[DFT-HSE06] a regular Ge-Ge bond near the interface of GeO2 on Ge(001), 1.1 Å into the Ge from interface 1, at a site bonded to 3 Ge + 1 O (remark: one site in one model; shallow levels aren't counted): q for all E_F within the Ge band gap = 0.00 e